Calculated properties

| crystal | space group | system | functional | result |
|---|---|---|---|---|
| Mg<sub>2</sub>SeTe | R3m | -1.2% biaxial strain parallel to (0001) | PET-OMat-S (machine-learned potential) | softest optical mode frequency at q = 0 (negative if unstable) 40.52 cm⁻¹ |
| CdBe<sub>2</sub>STe<sub>2</sub> | C222 | - | r2SCAN | softest optical mode frequency at q = 0 (negative if unstable) -52.53 cm⁻¹ |
| hexagonal-diamond germanium | - | uniaxial [1-100] strain of +2%, laterally clamped | PBEsol | softest optical mode frequency at q = 0 (negative if unstable) 50.43 cm⁻¹ |
| thallium(I) orthovanadate (Tl<sub>3</sub>VO<sub>4</sub>) | Imm2 | uniaxial [100] strain of +1.5%, laterally clamped | r2SCAN | softest optical mode frequency at q = 0 (negative if unstable) 22.40 cm⁻¹; direction-averaged optical dielectric constant 5.121; long-wavelength index of refraction (isotropic average) 2.263 |
| Rb2MoI4Br2 | I4/mmm | - | r2SCAN | softest optical mode frequency at q = 0 (negative if unstable) -73.91 cm⁻¹ |
| Ta<sub>6</sub>Cd<sub>3</sub>Ag | Amm2 | - | PBEsol | softest optical mode frequency at q = 0 (negative if unstable) 45.98 cm⁻¹ |
| Hf<sub>2</sub>RhAu<sub>3</sub> | P4mm | +1% [110] uniaxial strain | PBEsol | softest optical mode frequency at q = 0 (negative if unstable) 67.39 cm⁻¹ |
| Fe<sub>5</sub>Al<sub>3</sub> | Im-3m | - | PBEsol | softest optical mode frequency at q = 0 (negative if unstable) 137.4 cm⁻¹ |
| SrMgZnAl<sub>2</sub> | I-4m2 | - | PBEsol | softest optical mode frequency at q = 0 (negative if unstable) 99.06 cm⁻¹; phonon contribution to the basal-plane electrical resistivity at 300 K 16.86 micro-ohm cm; phonon resistivity ρ<sub>ph</sub> parallel to c at T = 300 K 12.16 micro-ohm cm; electron-phonon coupling constant λ 0.363; electronic mean free path ℓ at 300 K 9.611 nm |
| ScRh<sub>3</sub>B<sub>2</sub> | P6/mmm | +4.5% [0001]/[1-100] shear strain | r2SCAN | softest optical mode frequency at q = 0 (negative if unstable) -28.58 cm⁻¹ |
| MgAg2GeSe4 | I-4 | - | PET-MAD-S 1.6 (machine-learned potential) | softest optical mode frequency at q = 0 (negative if unstable) 22.11 cm⁻¹; direction-averaged lattice contribution to the thermal conductivity at 300 K 0.590 W/m-K; κ<sub>L</sub> (⊥ c, 300 K) 0.605 W/m-K; c-axis component of the lattice thermal conductivity tensor at 300 K 0.559 W/m-K; average lattice thermal conductivity of the isotopically pure crystal at 300 K 0.594 W/m-K |
| LuInGa<sub>2</sub>N<sub>4</sub> | I-4 | - | r2SCAN+D3(BJ)-ATM | softest optical mode frequency at q = 0 (negative if unstable) 135.8 cm⁻¹; direction-averaged optical dielectric constant 6.160; long-wavelength index of refraction (isotropic average) 2.482; refractive index difference n<sub>e</sub> − n<sub>o</sub> -0.037 |